formula & space group & case & functional & remark & result \\
\hline
diamond cubic Si & No. 227 & Cu at a substitutional site ($\mathrm{Cu_{Si}}$), charge -2, spin 1/2, about Cs symmetry, nucleus: Si with 4 Si at 2.36 to 2.37 Å, 2.37 Å from the atom with the most spin, mean of 2 alike & r2SCAN on HSE06 geometries & - & integrated spin magnetization in the atom's Voronoi volume 0.026 electrons \\
the gas-phase reaction SiCl(CH3)3 + cyclo[OSiH2OSiH2OSiH2] → Si(CH3)3(OSiH2OSiH2OSiH2Cl) & - & second reactant: a molecular model of a siloxane ring of three Si; surface modeled: silica & PBE0-D3(BJ)//ωB97X-D3(BJ) & not checked against measurements; part of the path wasn't followed, so the barrier may be higher & activation enthalpy at 298 K relative to the separated reactants on the singlet surface 137.8 kJ/mol \\
F on O's site in amorphous In-Ga oxide (In:Ga = 1:1) & - & Fermi level at the conduction band minimum, against ½F2 and ½O2 & HISS & a learned potential made the glass; not checked against measurements; some sites trap no further electrons; some of its traps are shallow in r2SCAN, and may ionise in a larger cell & σ(E$_{f}$) over sites, q = -1 0.65 eV \\
Ni(CH3NC(CH3)NCH2) adsorbed on Ni-terminated δ-Ni2Si(100) (axes b < a < c) & - & - & rev-vdW-DF2 & - & d$_{min}$(Ni–Si), adsorbate Ni to surface Si 2.25 angstrom; shortest adsorbate-surface Ni-Ni bond length 2.42 angstrom; d$_{min}$(C–Ni), adsorbate C to surface Ni 1.98 angstrom; d$_{min}$(N–Ni), adsorbate N to surface Ni 1.92 angstrom; intramolecular Ni–N bond length of the adsorbed species 1.96 angstrom; longest C-N bond length in the adsorbate 1.47 angstrom \\